Within PBEsol ΔSCF on HSE06 geometries, a Si atom (bonded to 2 O at 1.65 to 1.66 Å and 2 Si at 2.32 to 2.35 Å; 0.7 Å from the defect's centre; 0.9 Å into the Si from the interface) at a regular Si-Si bond with added H (charge -1; 0.5 Å into the Si from the interface) in a stack of SiO2 on Si(001) (model 3) (remark: atoms' shifts narrowly missed their lab check; one small model of the interface; the passivant doesn't stay bonded at the defect; the named bond stays whole, and another breaks; the frozen core made Si's shifts 12% too large in test molecules) is found to have a ΔBE(Si 2p) vs. the interior mean of defect-free Si of 1.18 eV, an initial-state component of the Si 2p binding-energy shift, referenced to the average peak position inside the pristine silicon of 0.51 eV and a final-state contribution to the Si 2p core-level shift relative to the mean line inside defect-free Si of 0.67 eV.